1. scandium- and fluorine-doped tetragonal Hf₀.₅Zr₀.₅O₂ (space group P42/nmc) with Sc on 3.12% of the cation sites and F on 1.56% of the anion sites, stress-free, one quasi-random Zr16Hf15ScO63F cell: LDA (remark: the same calculation in r2SCAN+rVV10 missed its lab check; functionals disagree widely) mean static permittivity (at fixed strain) 47.6, lowest principal static permittivity (at fixed strain) 19.4, middle principal static permittivity (at fixed strain) 58.8, highest principal static permittivity (at fixed strain) 64.7
2. perovskite polymorph of PbTiO₃, (111) film at +2% biaxial strain, space group Cm, pseudocubic axes a ≤ b ≤ c, single domain at 0 K and fixed strain: LDA (remark: the same calculation in r2SCAN+rVV10 missed its lab check; the cell is polar, so this may be a frozen ferroelectric's response) mean static permittivity 209, static permittivity normal to the film 186, static permittivity along a 284, static permittivity along b 284, static permittivity along c 60.2
3. P21/c ZrO₂ with 12.5% of the cations replaced by La and 6.25% by W, stress-free, one quasi-random Zr26La4W2O64 cell: LDA (remark: the monoclinic phase is strongly distorted) mean static permittivity (at fixed strain) 25.3, lowest principal static permittivity (at fixed strain) 19.8, middle principal static permittivity (at fixed strain) 25.7, highest principal static permittivity (at fixed strain) 30.3
4. Pca21-phase ZrO₂ doped with 6.25% La and 6.25% Sc (cation-site basis) and containing 3.12% compensating O vacancies (O-site basis), stress-free, one quasi-random Zr28La2Sc2O62 cell: r2SCAN+rVV10 (remark: a more distorted form of the stress-free polar phase is lower) mean static permittivity (at fixed strain) 26.1, static permittivity along the long axis a (at fixed strain) 22.2, static permittivity along b (at fixed strain) 26.0, static permittivity along the polar axis c (at fixed strain) 30.2
5. vanadium- and nitrogen-doped tetragonal ZrO₂ (space group P42/nmc) with V on 3.12% of the cation sites and N on 1.56% of the anion sites, stress-free, one quasi-random Zr31VO63N cell: HSE06 (remark: the same calculation in r2SCAN+rVV10 missed its lab check) mean static permittivity (at fixed strain) 50.4, lowest principal static permittivity (at fixed strain) 19.2, middle principal static permittivity (at fixed strain) 64.8, highest principal static permittivity (at fixed strain) 67.2
6. polar orthorhombic (Pca21) HfO2 with Ce on 12.5% of the cation sites, (001) film at -2% biaxial strain, one quasi-random Hf28Ce4O64 cell: LDA (remark: not checked against measurements) mean static permittivity (at fixed strain) 22.5, static permittivity normal to the film (at fixed strain) 24.1, mean optical permittivity 5.53, static permittivity along the long axis a (at fixed strain) 19.8, static permittivity along b (at fixed strain) 23.6, static permittivity along the polar axis c (at fixed strain) 24.1
7. Hf₀.₅Zr₀.₅O₂, tetragonal, S.G. P42/nmc, cation sites 6.25% Mg and 12.5% Ta, stress-free, one quasi-random Hf13Zr13Ta4Mg2O64 cell: PBEsol (remark: the same calculation in r2SCAN+rVV10 missed its lab check; the tetragonal cell is distorted, and is tetragonal only on average) mean static permittivity (at fixed strain) 45.8, lowest principal static permittivity (at fixed strain) 20.7, middle principal static permittivity (at fixed strain) 48.9, highest principal static permittivity (at fixed strain) 68.0
8. coherent, periodic multilayer of rock-salt-type MgO and ZnO with layers parallel to (001), 2 and 2 cation planes in turn, stress-free, space group P4/nmm, pseudocubic axes a ≤ b, single domain at 0 K and fixed strain: PBEsol (remark: not checked against measurements; r2SCAN+rVV10 misses the rise in permittivity seen in real (Be,Mg)O films) mean static permittivity 16.2, static permittivity normal to the layers 15.1, static permittivity along a 16.8, static permittivity along b 16.8, static permittivity along c 15.1
9. tetragonal P42/nmc ZrO₂ in which N replaces 1.56% and H replaces 1.56% of the anions, stress-free, Zr32O62NH cell: r²SCAN (remark: the same calculation in r2SCAN+rVV10 missed its lab check) mean static permittivity (at fixed strain) 54.9, lowest principal static permittivity (at fixed strain) 18.7, middle principal static permittivity (at fixed strain) 69.7, highest principal static permittivity (at fixed strain) 76.2
10. P21/c ZrO₂ with 3.12% of the cations replaced by Ba and 3.12% by W, stress-free, one quasi-random Zr30BaWO64 cell: LDA mean static permittivity (at fixed strain) 20.8, lowest principal static permittivity (at fixed strain) 17.0, middle principal static permittivity (at fixed strain) 21.7, highest principal static permittivity (at fixed strain) 23.7
11. perovskite-type SrZrO₃ in which cerium replaces 1 of the zirconium atoms in 8 formula units, stress-free, space group P-1, pseudocubic axes a ≤ b ≤ c, single domain at 0 K and fixed strain: r2SCAN+rVV10 with PBEsol's Born charges and ε∞ (remark: this method missed its lab check) mean static permittivity 35.3, static permittivity along a 38.5, static permittivity along b 33.2, static permittivity along c 34.3
12. tetragonal (P42/nmc) HfO2 with Sn on 6.25% of the cation sites, clamped to the polar phase's (001) plane at 0% biaxial strain, in its own lowest orientation, one quasi-random Hf30Sn2O64 cell: LDA (remark: the same calculation in r2SCAN+rVV10 missed its lab check; the tetragonal cell is distorted, and is tetragonal only on average) mean static permittivity (at fixed strain) 46.4, static permittivity normal to the film (at fixed strain, with its fourfold axis in the film's plane) 77.3, lowest principal static permittivity (at fixed strain) 17.9, middle principal static permittivity (at fixed strain) 43.8, highest principal static permittivity (at fixed strain) 77.4
13. ZrO₂ in the tetragonal P42/nmc phase with 6.25% tin substitution on the cation sublattice, clamped to the polar phase's (111) plane at 0% biaxial strain, in its own lowest orientation, one quasi-random Zr30Sn2O64 cell: LDA (remark: the same calculation in r2SCAN+rVV10 missed its lab check) mean static permittivity (at fixed strain) 50.1, static permittivity normal to the film (at fixed strain, with its fourfold axis at about 55° to the film's normal) 56.2, lowest principal static permittivity (at fixed strain) 30.3, middle principal static permittivity (at fixed strain) 56.1, highest principal static permittivity (at fixed strain) 63.9
14. Hf₀.₅Zr₀.₅O₂, tetragonal, S.G. P42/nmc, cation sites 6.25% Ge and 6.25% Ce, stress-free, one quasi-random Hf14Zr14Ge2Ce2O64 cell: PBEsol (remark: the same calculation in r2SCAN+rVV10 missed its lab check; functionals disagree widely) mean static permittivity (at fixed strain) 34.3, lowest principal static permittivity (at fixed strain) 30.9, middle principal static permittivity (at fixed strain) 31.7, highest principal static permittivity (at fixed strain) 40.2
15. tetragonal (P42/nmc) HfO2 with Sc on 6.25% of the cation sites and P on 6.25% of the cation sites, stress-free, one quasi-random Hf28Sc2P2O64 cell: HSE06 (remark: the same calculation in r2SCAN+rVV10 missed its lab check; the tetragonal cell is distorted, and is tetragonal only on average; the cell is held, and may deform if free; linear only in small fields) mean static permittivity (at fixed strain) 34.4, lowest principal static permittivity (at fixed strain) 24.8, middle principal static permittivity (at fixed strain) 30.6, highest principal static permittivity (at fixed strain) 47.8
16. Zn-substituted rocksalt MgO (2 Zn_Mg per 16-f.u. cell), one quasi-random cell, stress-free, space group Fmmm, pseudocubic axes a ≤ b ≤ c, single domain at 0 K and fixed strain: PBEsol (remark: the same calculation in r2SCAN+rVV10 missed its lab check; r2SCAN+rVV10 misses the rise in permittivity seen in real (Be,Mg)O films) mean static permittivity 11.4, static permittivity along a 11.3, static permittivity along b 11.4, static permittivity along c 11.4